DFT results

We ran r2SCAN+rVV10 on Sr3As4 (space group Fdd2) and found that its bulk modulus B0 is 43 GPa.